First-principles data

Ru (space group P63/mmc), free-standing 1.71 nm thick (0001) film, 8 atomic planes, ordered array of 7.9 N adatoms per nm² on the upper surface, at 300 K, current flow in the [11-20] direction | PBEsol on rescaled r2SCAN geometries (remark: not checked against measurements) | width-normalized ballistic conductance: 26.0 G₀/nm | specific ballistic conductance G_b/A: 1.19 ×10¹⁵ S/m² | Sharvin conductance per unit area relative to the bulk value: 0.807 | relative conductivity σ/σ_bulk (constant-τ approximation, same τ for both): 0.556 | ballistic conductance relative to the clean film along the same crystal direction: 0.769
gaseous SiFBr2, name: dibromofluorosilyl radical | ωB97X-D3(BJ) | harmonic normal-mode frequency no. 1 of 6 counted from the lowest: 111 cm-1 | harmonic normal-mode frequency no. 2 of 6 counted from the lowest: 200 cm-1 | harmonic normal-mode frequency no. 3 of 6 counted from the lowest: 241 cm-1 | harmonic normal-mode frequency no. 4 of 6 counted from the lowest: 408 cm-1 | harmonic normal-mode frequency no. 5 of 6 counted from the lowest: 503 cm-1 | harmonic normal-mode frequency no. 6 of 6 counted from the lowest: 896 cm-1